Calculated properties

According to DFT (r2SCAN), Ti2FeAl3 (space group R-3m) has a total magnetic moment per atom of 0.26 μB/atom.